| Formula | Space group | Case | Theory | on-site magnetic moment μ of the outermost Ag atoms [μB] |
|---|---|---|---|---|
| silver(II) fluorosulfate (AgS2O6F2) | P21/c, monoclinic | (010) slab, outermost layer a half layer of F, subsurface O, a half layer of O, S, S, O, O, 2 O (out of 3 O), a half layer of F and 2 Ag | r2SCAN | 0.47 |